Computed values

| Compound | Symmetry | Case | Theory | Remark | CBM depth below vacuum [eV] |
|---|---|---|---|---|---|
| Li5TaO5 (110) | C2/m | terminated by a half-occupied layer of O over Li, from the bulk band edges | HSE | - | 1.3 |
| Mg2ScTaO6 (11-20) | R3 | terminated by O over O and O, from the bulk band edges | HSE | - | 2.1 |
| Ag2HgSiS4 (120) | Pmn2_1 | terminated by Ag over S, Hg (out of HgS), S (out of HgS) and S, from the bulk band edges | r²SCAN | - | 4.5 |
| α-praseodymium metaborate (010) | - | terminated by 2 B over 2 O, from the bulk band edges | r²SCAN | 4f levels left out | 1.3 |